First-principles data

* SnLa3K3S8 (space group R-3m): r2SCAN+rVV10 abs(C_Q) for La 52.3 MHz, highest zero-field quadrupole resonance frequency of the La nuclei 11.1 MHz, main component V_zz of the EFG tensor at Sn -0.87 ×10²¹ V/m², asymmetry parameter of the electric field gradient at Sn 0.00
* Ni2Ca2Ge (space group C2/c): r2SCAN abs(C_Q) for Ni 13.8 MHz, highest zero-field quadrupole resonance frequency of the Ni nuclei 7.79 MHz, main component V_zz of the EFG tensor at Ge -5.34 ×10²¹ V/m², asymmetry parameter of the electric field gradient at Ge 0.35, abs(C_Q) for Ge 25.3 MHz, highest zero-field quadrupole resonance frequency of the Ge nuclei 4.17 MHz
* Ir2MnNa2S6 (space group C2/m): r2SCAN abs(C_Q) for Mn 17.3 MHz, highest zero-field quadrupole resonance frequency of the Mn nuclei 4.68 MHz
* TiZnN2 (space group Pna21): r2SCAN abs(C_Q) for Ti 8.11 MHz, highest zero-field quadrupole resonance frequency of the Ti nuclei 1.60 MHz
* LuCs3As2 (space group Ibam): r2SCAN+rVV10 abs(C_Q) for As 35.9 MHz, highest zero-field quadrupole resonance frequency of the As nuclei 18.0 MHz
* Cr2Mo2V5 (space group P-1): r2SCAN abs(C_Q) for Cr 1.39 MHz, highest zero-field quadrupole resonance frequency of the Cr nuclei 0.747 MHz
* BaCaPt2Zn2 (space group P-3m1): r2SCAN abs(C_Q) for Ca 0.453 MHz, highest zero-field quadrupole resonance frequency of the Ca nuclei 0.097 MHz, main component V_zz of the EFG tensor at Zn 8.62 ×10²¹ V/m², asymmetry parameter of the electric field gradient at Zn 0.00, abs(C_Q) for Zn 25.4 MHz, highest zero-field quadrupole resonance frequency of the Zn nuclei 7.62 MHz
* AlMgYCa (space group P4mm): r2SCAN abs(C_Q) for Al 3.58 MHz, highest zero-field quadrupole resonance frequency of the Al nuclei 1.07 MHz